[DFT (r2SCAN)] Hf₆Zr₃N(110) (Cmc2₁): WF = 3.59 eV
[vdW-DF-cx] CaBi₂Te₄ (R3̄m): formation energy from the elements = -0.62 eV/atom
[the Bethe-Salpeter equation (on r²SCAN's bands, from G0W0's gap)] alpha-PbO2-type magnesium hydride: calculated energy of the lowest optically active exciton (with E_g from G0W0) = 6.16 eV
[DFT (r2SCAN)] GeSi3 (I-42d): V/N = 20.7 A^3/atom
[r²SCAN+rVV10] CaAu₃Ge (P4/nmm): magnetic moment = 0.00 Bohr magnetons per atom
[DFT (r2SCAN)] C40 chromium disilicide(0001), nonmagnetic calculation: WF = 4.17 eV; vs experiment: CrSi2 (P6222): work function = 3.78 eV
[DFT (r2SCAN)] B2 TiZn (Pm3̄m): B_0 = 126 GPa
[Boltzmann equation in PET-OMat, on a structure that the potential relaxed and DFT didn't] IrVO5 (Pnma), temperature: 300 (remark: without scattering by electrons or spins; metallic, and in good metals electrons carry most of the heat; the lattice part leaves out scattering by electrons, so may be too high): MLIP-based phonon thermal conductivity in the b direction at room temperature from Boltzmann transport theory = 7.40 W m-1 K-1, lattice thermal conductivity along the c axis at room temperature (BTE, MLIP) = 3.49 W m-1 K-1
[hybrid DFT (HSE06)] GeS (Cmcm): calculated band gap E_g = 0.83 eV; vs experiment: GeS (phase not stated): band gap = 1.65 eV (direct)
[DFT (r2SCAN)] Tb₂FeCo₂ (Cmce): ρ = 9.09 g/cc, energy above the lowest-energy combination of other phases = 64 meV atom⁻¹, total DOS at the Fermi energy = 0.69 per eV per atom
[Boltzmann equation in r²SCAN+rVV10] In₂AlAs₃ (I4̄m2): fractional contribution of intermode tunnelling to κ_ph at room temperature from the phonon Boltzmann equation in r2SCAN = 0.43 %, κ_ph anisotropy ratio (max/min, 300 K, r2SCAN-BTE) = 1.58, κ_lat along the lowest-conductivity axis (T = 300 K, BTE, r²SCAN) = 12.76 W m-1 K-1, average phonon linewidth-to-frequency ratio at room temperature from the Boltzmann transport equation with r2SCAN = 0.65 %, average κ_lat (r2SCAN+vdW, 300 K) = 17.7 W m-1 K-1
[Boltzmann equation in r²SCAN, with O's mass set to 9.3] Zn₂HfO₄ (C2/m), temperature: 300, mass of: O, mass: 9.3: share of κ_lat due to interband phonon tunnelling at room temperature (r2SCAN, Boltzmann equation, mass substitution on one element) = 1.51 %, four-phonon scattering fraction for heat-carrying modes at room temperature from the Boltzmann transport equation with r2SCAN and an altered atomic mass for one element = 7.7 %, mean free path Λ_50 at which the normalized cumulative κ_lat reaches 0.5 (r²SCAN BTE, one element's mass modified, T = 300 K) = 90.3 nm, κ_ph,a (300 K, r2SCAN BTE, modified mass for one atomic species) = 10.65 W m-1 K-1, b-axis lattice thermal conductivity at room temperature (BTE, r2SCAN) with the atomic mass of one element changed = 20.91 W m-1 K-1, c-axis lattice thermal conductivity at room temperature from the Boltzmann transport equation in r2SCAN with the atomic mass of one element altered = 15.00 W m-1 K-1